DFT results

Calculations on the (11$\bar{2}$0) surface of hexagonal AlC$_2$InV$_4$ (space group P$\bar{6}$m2) (7.3 Å film) with PET-OMAD-S (machine-learned potential) yield a surface energy per unit area of 2.68 J/m2. With DFT (PBEsol), we obtain for the (11$\bar{2}$0) surface of rhombohedral Hf$_2$N$_2$Zr (space group R3m) (11.2 Å film) a surface energy per unit area of 2.48 J/m2. Calculations on a neutral lanthanum monovacancy (V$_{La}$) (site 2 of 3) in monoclinic La$_5$O$_{12}$Ti$_2$ (space group C2/m) (38-atom cell) with HISS yield a density of states N(E) averaged over approximately E$_F$ ± 0.4 eV of 0.537 states/eV per atom. Calculations on a neutral silicon monovacancy (V$_{Si}$) (next to 6 Ru and 3 Zr) in monoclinic RuSiZr (space group Cc) (36-atom cell, from the pure elements) with rMS-RPBEl (remark: doubtful: it includes the strain energy of another functional's geometry) yield an E$_f$ of 3.11 eV. Calculations on a substitutional tin impurity at the gallium site (Sn$_{Ga}$) in tetragonal CuGaHg$_2$Se$_4$ (space group I$\bar{4}$) (1 in 5) with hybrid DFT (HSE06) (remark: doubtful: it includes the strain energy of another functional's geometry) yield a substitution energy of 1.61 eV. Calculations on the (100) surface of tetragonal Bi$_2$Nb$_4$Si (space group I4/mcm) (10.5 Å film) with DFT (PBEsol) yield a surface energy per unit area of 1.57 J/m2. With MACE-MPA-0 (machine-learned potential), we obtain for a neutral tantalum monovacancy (V$_{Ta}$) in cubic Ni$_4$RhTa (space group F$\bar{4}$3m) (24-atom cell, from the pure elements) an E$_f$ of 4.84 eV. Calculations on Pd2Ag2Al (space group I4/mmm) with DFT (PBEsol) (remark: without LO-TO splitting) yield a maximum zone-center phonon frequency (no LO-TO splitting) of 337 cm^-1. Calculations on orthorhombic Al$_2$As$_2$In$_2$PSb (space group Cmm2) with HSE12 yield an electron effective mass m* of 0.14 m₀. With DFT (r2SCAN), we obtain for the (010) surface of orthorhombic Ba$_3$Cl$_2$Sn (space group Immm) (9.9 Å film) a surface energy per unit area of 0.35 J/m2. Calculations on Na substituting for Mg in Mg2Pb2SnS5 (space group C2/m) (1 in 6) with DFT (r2SCAN) yield a theoretical widest gap in the density of states around E$_F$ of 0.549 eV and a theoretical HOMO-LUMO gap of 0.000 eV. Calculations on a neutral phosphorus-on-palladium antisite (P$_{Pd}$) in tetragonal GePPd$_2$Sr (space group I4mm) (25-atom cell) with r2SCAN+SOC yield a density of states N(E) averaged over approximately E$_F$ ± 0.4 eV of 0.384 states/eV per atom. Calculations on a neutral mercury monovacancy (V$_{Hg}$) (site 2 of 2) in rhombohedral HgS$_3$Zn$_2$ (space group R3) (24-atom cell, from the pure elements) with DFT (r2SCAN) yield an E$_f$ of 2.90 eV. With DFT (PBEsol), we obtain for Zn substituting for Mg in Li2CaMgCl6 (space group R3) (1 in 4) a substitution energy of 2.46 eV. With r2SCAN+rVV10, we obtain for the (001) surface of orthorhombic AsNi$_2$Sn (space group Pmmn) (6.5 Å film) a surface energy per unit area of 1.29 J/m2. With DD-PBE0, we obtain for monoclinic AlGaMgO$_4$ (space group Cm) a theoretical widest gap in the density of states around E$_F$ of 6.758 eV and a theoretical HOMO-LUMO gap of 6.758 eV.